First-principles data

formula  system  functional  bond length P-N (the shortest at the defect) [Å]  net spin moment [μB]
beta-Si3N4  complex formed by a substitutional Mg impurity at the Si site and a substitutional P impurity at the Si site, charge 0, C1 symmetry  r²SCAN  1.566  1